Computed values

r²SCAN+rVV10 run on Al5Sb3Te3 (space group Pmm2), temperature: 600 finished: lattice thermal conductivity along the c axis at 600 K (BTE, r2SCAN) = 3.02 W/(m K)